monoclinic Y2Mn6O9 (C2/m, no. 12)
functional: a learned potential, on a structure that the potential relaxed and DFT didn't
volume of the MLFF-optimized structure without DFT optimization: 12.13 Å3/atom
E_f (MLIP energy and geometry, not DFT-relaxed): -2.553 eV atom⁻¹
MLIP energy above competing phases (MLIP-relaxed structure, no DFT relaxation): 60 meV per atom

tetragonal Bi2CoFeO6 (P4mm, no. 99)
functional: r²SCAN+U
calculated band gap: 1.89 eV

triclinic Rb2Os2Mo6O27 (P-1, no. 2)
functional: r²SCAN+U
total magnetic moment per atom: 0.00 μ_B/atom

monoclinic ordered K0.5Na0.5Si4 (Pm, no. 6)
functional: r²SCAN+rVV10
formation energy: 0.00 eV atom⁻¹

orthorhombic PbRuO3 (Imma, no. 74)
functional: DFT (r2SCAN)
formation energy: -1.13 eV atom⁻¹

orthorhombic RuP (Pnma, no. 62)
functional: DFT-PBE
volumetric mass density: 8.07 g/cm³
formation energy with respect to competing phases: -53 meV per atom
E_coh: 5.69 eV atom⁻¹
N(EF): 0.65 per eV per atom
observed: density = 8.194 g/cm³ (x-ray)

orthorhombic Ce2NiN3 (Immm, no. 71)
functional: DFT (r2SCAN)
shear modulus: 97 GPa
elastic modulus (E): 249 GPa

YAcO2Cl2 (Pmma)
functional: hybrid DFT (HSE06)
calculated direct band gap: 6.23 eV

Cs2Rb2Sc3F13 (P4/mmm)
functional: DFT (r2SCAN)
V/N: 19.0 Å3/atom

rhombohedral K3Au3PbPo (R3m, no. 160)
functional: hybrid DFT (HSE06)
calculated band gap: 0.70 eV

Mo2BP (P63/mmc)
functional: DFT (r2SCAN)
formation energy: -0.43 eV atom⁻¹

rhombohedral Th2Co9Ni8 (R-3m, no. 166)
functional: DFT (r2SCAN)
V/N: 12.8 Å3/atom